Calculated properties

[r2SCAN+rVV10] Mo(110), with half a layer of O in threefold hollows (2×1), after adsorbing 7.2 Cl per nm², 1.12 nm² cell (remark: a rebuilt layer, which a real surface needn't reach; from a provisional projection): mean ICOHP of the intact back bonds to Mo, O before the modification (surface Mo bonded to 1 Cl of the added atoms) = -2.33 eV, mean ICOHP of the intact back bonds to Mo, O after the modification (surface Mo bonded to 1 Cl of the added atoms) = -2.18 eV